Formula, Symmetry, Theory, Result
CuCrW2O8, C2/c, r2SCAN+U, elastic tensor component C11 238 GPa; elastic tensor component C12 125 GPa; elastic tensor component C13 125 GPa; elastic tensor component C22 242 GPa; elastic tensor component C23 127 GPa; elastic tensor component C33 311 GPa
La3Fe2Si4, No. 12, DFT-r2SCAN, elastic tensor component C44 41.5 GPa; elastic tensor component C55 39.8 GPa; elastic tensor component C66 57.8 GPa; elastic tensor component C15 9.6 GPa; elastic tensor component C25 0.3 GPa; elastic tensor component C35 4.1 GPa
CsZrPS5, No. 2, r2SCAN+rVV10, elastic tensor component C24 2.6 GPa; elastic tensor component C25 -0.6 GPa; elastic tensor component C26 -1.1 GPa; elastic tensor component C34 6.1 GPa; elastic tensor component C35 1.6 GPa; elastic tensor component C36 -1.9 GPa
Sr4Mg3Ir2, No. 12, DFT-r2SCAN, elastic tensor component C44 17.5 GPa; elastic tensor component C55 11.7 GPa; elastic tensor component C66 25.6 GPa; elastic tensor component C15 -2.2 GPa; elastic tensor component C25 -4.1 GPa; elastic tensor component C35 2.8 GPa